Calculated properties

compound	space group	theory	remark	formation energy per atom [eV per atom]
Ti₄C₃Pb	R-3m	r2SCAN	-	-0.9
CoRhNi4Zn2C2	I4/mmm	rMS-RPBEl	-	0.0
SnBiTe₃	P2₁/m	optB88-vdW	-	-0.2
ordered Cd₀.₆₂₅Mg₀.₃₇₅S₀.₈₇₅Te₀.₁₂₅	Cm	WC	doubtful: it includes the strain energy of another functional's geometry	-0.9
SnMo₂S₄Te₂	P3m1	rev-vdW-DF2	-	-0.4
Cs2Rb2Hg2PAs	Pm	LDA	doubtful: it includes the strain energy of another functional's geometry	-0.3
Fe₃Pt₄Al	Pmmm	HSE06	doubtful: it includes the strain energy of another functional's geometry	-0.7
ZrSnPt₃Se₁₀	P3m1	PET-OMat-S (machine-learned potential)	doubtful: it includes the strain energy of another functional's geometry	-0.6
MnFe₅Pt₆	Cmmm	r2SCAN	not the ground state	-0.4
Hf₂Zr₂N₃	R3m	PBEsol	-	-1.7
Rh₂CoAl₂	I4/mmm	PBEsol	-	-0.4
SnIn₂Se₂Te₂	I-4m2	OFR2	doubtful: it includes the strain energy of another functional's geometry	-0.3